Computed values

Gd2Ru3Pt in R-3m was studied in HSE06, where its formation enthalpy equals -0.53 eV/atom.

tetragonal Ni$_{3}$ScMg$_{2}$ in P4/mmm, #123 was studied in MACE-MPA-0 (machine-learned potential), where its formation enthalpy equals -0.28 eV/atom.